Calculated properties

Compound; Symmetry; System; Functional; Remark; Result
Cu; Fm-3m; atomic Si_ads on the (111) face, silicon adsorbed in the middle of a 12.4 Å wide terrace of unreconstructed vicinal (557), coordinated to 4 Cu of that terrace, at a coverage of one per 7.6 Å of close-packed type-A step with a square microfacet; r²SCAN+rVV10 on rescaled PBEsol geometries; not checked against measurements; ΔE vs. lowest-energy terrace site 0.04 eV
Ti2AlN; P63/mmc; MAX phase, [2-1-10] uniaxial tension, transverse stresses relaxed; DFT (r2SCAN); -; "elastic strain energy per atom under a tensile strain of 15% 192.6 meV/atom; elastic strain energy per atom under a tensile strain of 17.5% 248.6 meV/atom"
BaZrO3 (perovskite, 8 f.u. cell, 1 Si in place of Zr); -; σ = 0, SG P1, a_pc ≤ b_pc ≤ c_pc, single-domain, T = 0 K, constant strain; DFT (LDA); "the same calculation in r2SCAN+rVV10 missed its lab check; a very soft mode makes the permittivity uncertain along one axis; functionals disagree over twofold along one direction; functionals disagree on how polar it is"; "smallest eigenvalue of the static dielectric tensor 134; middle principal value of the diagonalised static permittivity tensor 200; largest principal static dielectric constant 212"
the reaction CH3CH2OH* + Cl* → CH3CH2O* + HCl* on Ru(0001) precovered with 5.9 Cl per nm²; -; 1.02 nm² cell; r²SCAN+rVV10//rev-vdW-DF2; not checked against measurements; reaction energy with each species adsorbed separately 1.04 eV
reconstruction of the F-bearing fluorinated (-111) facet of m-HfO2, after HF adsorption (0.8 molecules nm⁻²); -; 1.31 nm² supercell; r²SCAN+rVV10; "a rebuilt layer, which a real surface needn't reach; from a provisional projection"; "bond-averaged H-F ICOHP for added H atoms with F coordination number 1 -8.07 eV; average covalent bond order ICOBI between H and F for newly added H bonded to 1 F 0.55"
wurtzite GaN; -; B–Sc defect pair (B_Ga–Sc_Ga), charge +1, spin 1/2, about Cs symmetry, nucleus: Sc with 4 N at 2.05 to 2.16 Å, part of the defect, 3.17 Å from the atom with the most spin; PBEsol on HSE06 geometries; -; local spin population from Voronoi analysis 0.000 electrons
Ge(110):H (1 H per top Ge); -; etch step (*Ge)(*GeH)2Ge(CH3) + HF(g) → (*Ge)(*GeH)GeF(CH3) + *GeH2 (HF breaking the Ge-Ge chain bond), cell area 1.36 nm²; rev-vdW-DF2//r²SCAN+rVV10; r2SCAN+rVV10 missed its lab check on barriers; "activation barrier relative to the adsorbed reactants 1.96 eV; E(TS) − E(separated reactants) 1.77 eV; ΔE‡_rev 1.00 eV"
CH3C(C)CH* → CH2C(C)CH* + H* step on the (101) face of Al/Cu-terminated θ-CuAl2; -; -; harmonic transition-state theory on optB88-vdW//rev-vdW-DF2; the same calculation in rev-vdW-DF2 missed its lab check on barriers; "log10(k_f/s⁻¹) at 200 °C -1.3; log10(k_f/s⁻¹) at 300 °C 1.1; log10(k_f/s⁻¹) at 400 °C 2.8; log10 of the site-normalized backward rate constant in s⁻¹ at unit coverages, 300 °C 5.0"